Computed values

[HSE06] Fe2Ba2OSe2F2 (100) surface (I4/mmm, No. 139), thickness t = 6.2 Å: work function = 2.99 eV
[LDA] FeTi2 (110) surface (I4/mmm, No. 139), thickness t = 10.4 Å: density of states within about 0.2 eV of the Fermi level = 0.957 states/eV per atom
[HSE06] GdSr2O4 (100) surface (Pbam, No. 55), thickness t = 6.1 Å: largest spin moment on one atom = 6.828 μB
[PET-MAD-S 1.6 (machine-learned potential)] Pb3SnBa2Te6 (Cm, No. 8): transverse speed of sound in a polycrystal = 1.756 km/s, elastic Debye temperature = 174.0 K
[PET-OMat-S (machine-learned potential)] AlSc2Y3PN5 (P1, No. 1), near pair: interaction energy of the pair (negative for attraction) = -0.660 eV
[PBEsol] Pt2TiScCa (I-4m2, No. 119): density of states within about 0.2 eV of the Fermi level = 0.848 states/eV per atom, shear modulus (Hill average) = 30.06 GPa, Young's modulus (Hill average) = 82.53 GPa, elastic constant C11 = 137.3 GPa, elastic constant C12 = 89.13 GPa, elastic constant C13 = 91.96 GPa
[PBEsol] InSc3O2 (Pmmn, No. 59): density of states within about 0.4 eV of the Fermi level = 0.394 states/eV per atom
[r2SCAN] MoSi2-type Ti2Pd (I4/mmm), Be substituting for Pd, 1 in 9: lattice constant a = 3.072 Å, lattice constant c = 10.06 Å, mean distance from the doped site to its 8 nearest neighbours = 2.699 Å, change in volume per atom = -0.669 %
[LDA] SnTiHfS6 (R3, No. 146) (remark: doubtful: it includes the strain energy of another functional's geometry): formation energy = -1.12 eV per atom
[rev-vdW-DF2] Ca2SnO4 (Pbam), H substituting for O (5-fold site), 1 in 32 (remark: doubtful: it includes the strain energy of another functional's geometry): substitution energy = 5.33 eV
[HSEsol] NiCoFe3Mn (110) surface (P4mm, No. 99), thickness t = 5.2 Å (remark: doubtful): work function = 4.68 eV
[PBEsol+DMFT] Cr3C2 (R-3c, No. 167): largest lasting moment of a d shell in the paramagnet = 0.365 μB, largest instantaneous moment of a d shell = 1.936 μB, mass enhancement of the quasiparticles = 1.370
[HSE06] MnBaAs2O8 (110) surface (C2/m, No. 12), thickness t = 8.9 Å (remark: not the ground state): magnetic moment = 0.25 μB per atom
[HSE06] Pb3SSe2 (C2/c, No. 15) (remark: doubtful): electron effective mass = 0.16 electron masses
[HSE06] RuSr2LiO6 (P21/c, No. 14), K-on-Sr substitution, 1 out of 8 (remark: doubtful: the cell isn't fully relaxed): density of states within about 0.4 eV of the Fermi level = 0.027 states/eV per atom, spin polarisation near the Fermi level = 55.30 %, net spin moment of the cell = 3 μB, largest spin moment on one atom = 0.533 μB
[HSE06] Ni3Si (Pm-3m, No. 221), Cr-on-Si substitution, 1 out of 8 (remark: doubtful: it includes the strain energy of another functional's geometry): substitution energy = 0.96 eV
[HSE06] Ru2Co3Ni2 (Cm), (010) surface, 3.6 Å film (remark: doubtful: it includes the strain energy of another functional's geometry): surface energy = 2.00 J/m²
[rVV10] Mo2Re2S5Se3 (Pm): formation energy = -0.55 eV per atom
[HSE06] InPd2SrSi (P4/nmm, No. 129), neutral Pd-on-In antisite, 30-atom supercell, referenced to the pure elements (remark: doubtful: it includes the strain energy of another functional's geometry): formation energy = -0.10 eV
[PBEsol] Sc2SiS (Cmcm, No. 63), neutral vacant Sc site (7-fold site), 32-atom supercell, referenced to the pure elements: formation energy = 2.94 eV
[LDA] CaCo2SiP (I4mm), (100) surface, 7.6 Å film (remark: doubtful: it includes the strain energy of another functional's geometry): surface energy = 1.95 J/m²
[HSE06] η-Ti3N2 (11-20) surface (R-3m, No. 166), thickness t = 6.0 Å: work function = 2.99 eV
[r2SCAN+SOC] TaVC2 (100) surface (C2/m, No. 12), thickness t = 19.4 Å: density of states within about 0.2 eV of the Fermi level = 0.405 states/eV per atom
[PBEsol] SrHOCl (11-20) surface (P63mc, No. 186), thickness t = 10.3 Å: surface energy = 0.48 J/m²